Compound & System & Method & Remark & Result \\
\hline
reaction [Fe(CH3N5)(OH)(H2O)4]²⁺ + CH2N5⁻ ⇌ [Fe(CH3N5)2(OH)2(H2O)2]⁺ + H2O in aqueous solution & ligand, in any protonation state: 5-aminotetrazolate & PBE0-D3(BJ)/SMD//B3LYP-D4 with no outer waters & the same calculation in ωB97M-V/SMD missed its lab check; the method's mean absolute error on like measurements is 8.8 log units & common logarithm of the equilibrium binding constant at 25 °C 10.2 \\
CH2N5⁻ binding to [In(H2O)6]³⁺ in water (giving [In(CH3N5)(OH)(H2O)4]²⁺ + H2O) & ligand, in any protonation state: 5-aminotetrazolate & ωB97M-V/SMD//B3LYP-D4 with no outer waters & this method missed its lab check; the method's mean absolute error on like measurements is 8.1 log units & common logarithm of the equilibrium binding constant at 25 °C 12.1; standard-state reaction Gibbs free energy (25 °C) -68.9 kJ mol⁻¹ \\
conversion of aqueous [Sn(NH3)4]²⁺ to [Sn(NH3)5]²⁺ by uptake of one NH3 & - & ωB97M-V/SMD//B3LYP-D4 with no outer waters & this method missed its lab check; the method's mean absolute error on like measurements is 8.1 log units & common logarithm of the equilibrium binding constant at 25 °C -2.4; standard-state reaction Gibbs free energy (25 °C) 13.7 kJ mol⁻¹ \\
aqueous equilibrium [In(H2O)6]³⁺ + P2O7⁴⁻ ⇌ [In(HP2O7)(OH)(H2O)3]⁻ + 2 H2O & ligand, in any protonation state: pyrophosphate & r2SCAN-D4/SMD//B3LYP-D4 with 12 explicit outer waters & the same calculation in ωB97M-V/SMD missed its lab check; the method's mean absolute error on like measurements is 1.9 log units & common logarithm of the equilibrium binding constant at 25 °C 13.1 \\